DFT results

When Fe (bcc, Im-3m) is measured, the mean surface energy is 2.1 J/m².
Q: What does PBEsol give for the (111) surface of Fe (space group Fm-3m) (5.9 Å film) (remark: doubtful)?
A: The specific surface energy is 3.07 J m⁻².

Task: estimate the PBEsol result for the orthorhombic ordered MoAs0.5P0.5 (100) surface (space group Pmn21) (film thickness 6.5 Å).
Answer: specific surface energy 2.06 J m⁻²

Q: What does CHGNet 0.3.0 (machine-learned potential) give for the marcasite-type ruthenium diphosphide (110) surface (film thickness 7.7 Å)?
A: The specific surface energy is 0.69 J m⁻².

Task: estimate the SevenNet-l3i5 (machine-learned potential) result for the cubic Mo4GaSe8 (001) surface (film thickness 10.1 Å).
Answer: specific surface energy 0.25 J m⁻²

Task: estimate the PBEsol result for the (010) surface of HfTiSi4 (space group Amm2) (7.2 Å film).
Answer: specific surface energy 2.16 J m⁻²

Task: estimate the PBE result for the tetragonal RbTlO (100) surface (space group P4/nmm) (film thickness 5.1 Å) (remark: doubtful: it includes the strain energy of another functional's geometry).
Answer: specific surface energy 0.12 J m⁻²

Task: estimate the PBEsol result for the (010) surface of TiSiN2O (space group Cc) (5.8 Å film).
Answer: specific surface energy 1.59 J m⁻²

Q: What does SevenNet-0 (machine-learned potential) give for the monoclinic TiGeSi (100) surface (space group C2/c) (film thickness 10.6 Å)?
A: The specific surface energy is 1.01 J m⁻².

Task: estimate the RPBE result for the trigonal ordered Mg0.25Zn0.75S (11-20) surface (space group P3m1) (film thickness 3.8 Å) (remark: doubtful: it includes the strain energy of another functional's geometry).
Answer: specific surface energy 0.31 J m⁻²

Q: What does MACE-MPA-0 (machine-learned potential) give for the orthorhombic TiVO4 (100) surface (space group Cmmm) (film thickness 6.4 Å)?
A: The specific surface energy is 0.21 J m⁻².

Q: What does MACE-MPA-0 (machine-learned potential) give for the orthorhombic Ru2Pt (001) surface (space group Immm) (film thickness 16.5 Å)?
A: The specific surface energy is 3.15 J m⁻².

Q: What does PET-OMAD-S (machine-learned potential) give for the hexagonal SrPtAs (11-20) surface (space group P63/mmc) (film thickness 6.5 Å)?
A: The specific surface energy is 0.97 J m⁻².